{"compound": "La₂AgCu", "space_group": "Pmn2₁, no. 31", "system": "(100) slab, 7.0 Å thick", "method": "r²SCAN+SOC", "remark": "doubtful: it includes the strain energy of another functional's geometry", "surface formation energy [J m-2]": 0.94}
{"compound": "BaMn₃As₃", "space_group": "P6₃/m, no. 176", "system": "(10-10) slab, 15.0 Å thick", "method": "r2SCAN meta-GGA", "remark": "doubtful", "surface formation energy [J m-2]": 0.38}
{"compound": "Ti2VPd8", "space_group": "C2/m", "system": "(001) surface, 11.9 Å film", "method": "SevenNet-0 (machine-learned potential)", "surface formation energy [J m-2]": 1.45}
{"compound": "K₃BP₂", "space_group": "C2/c, no. 15", "system": "(110) slab, 18.5 Å thick", "method": "HSE06 hybrid DFT", "surface formation energy [J m-2]": 0.24}
{"compound": "MgIrP", "space_group": "P2₁/c, no. 14", "system": "(010) slab, 10.3 Å thick", "method": "r²SCAN+SOC", "remark": "doubtful: it includes the strain energy of another functional's geometry", "surface formation energy [J m-2]": 1.47}
{"compound": "Nb₃MoAl₂C₂", "space_group": "P3m1, no. 156", "system": "(11-20) slab, 4.6 Å thick", "method": "HSE06 hybrid DFT", "remark": "doubtful: it includes the strain energy of another functional's geometry", "surface formation energy [J m-2]": 2.70}
{"compound": "CaInAs", "space_group": "P4/nmm, no. 129", "system": "(110) slab, 11.7 Å thick", "method": "DFT-LDA", "remark": "doubtful: it includes the strain energy of another functional's geometry", "surface formation energy [J m-2]": 0.52}
{"compound": "InAl₂AsSb₂", "space_group": "Imm2, no. 44", "system": "(010) slab, 19.4 Å thick", "method": "r²SCAN+rVV10", "remark": "doubtful: it includes the strain energy of another functional's geometry", "surface formation energy [J m-2]": 0.74}